DFT results

When monoclinic Fe₂CrBr₆ (iron chromium bromide) (#14) is calculated with r2SCAN+U+rVV10, the maximum local magnetic moment is 3.61 μ_B, the magnetic polarization J is 0.00 T and the E(lowest non-FM order) − E(FM) is -16 meV per magnetic atom.

When hexagonal Cd(OH)Cl (#186) is calculated with r2SCAN+D4, the calculated density is 4.61 g cm⁻³ and the energy relative to competing phases is -32 meV per atom.

When rhombohedral RbAl₂F₆ (rubidium aluminum fluoride) (#166) is calculated with HSE06 hybrid DFT, the calculated bandgap is 4.85 eV.

We ran r2SCAN meta-GGA on rhombohedral LiAlS₂ (lithium aluminum sulfide) (#155) and found that its heat of formation is -1.36 eV/atom.

We ran r2SCAN+rVV10 on cubic Na₂PtCl₆ (sodium platinum chloride) (#225) and found that its heat of formation is -1.30 eV/atom. Measurements on Na2PtCl6 (phase not stated) find a formation enthalpy of -272.1 kcal/mol (298 K).

We ran the learned potential PET-MAD, at its own relaxed structure and not DFT's on trigonal Rb₂Mo₃Se₇ (rubidium molybdenum selenide) (#150) and found that its volume after relaxation with a machine-learning potential only is 29.92 A^3/atom, its ML-potential formation energy at its own relaxed geometry is -0.864 eV/atom and its MLIP hull distance at the MLIP-optimized geometry is 38 meV per atom.

We ran r2SCAN+U on triclinic Fe₄Mo₃O₁₃ (iron molybdenum oxide) (#1) and found that its net spin moment is 0.00 μ_B/atom.

We ran r2SCAN meta-GGA on tetragonal Hg₇F₁₂ (mercury fluoride) (#123) and found that its net spin moment is 0.00 μ_B/atom.